Computed values

r2SCAN run on monoclinic HfO2 [P21/c], Mg on Hf's site next to Sc on Hf's site, charge -1, atom: Sc with 6 O at 2.07 to 2.25 Å, part of the defect finished: net Bader charge on Sc in the ground state = 2.09 e
r2SCAN+rVV10 run on a single Fe adatom on α-cristobalite SiO2(101) with 4.9 F per nm², unreacted with the surface (remark: this method missed its lab check) finished: E_bind vs. free atom (> 0 if bound) = 0.19 eV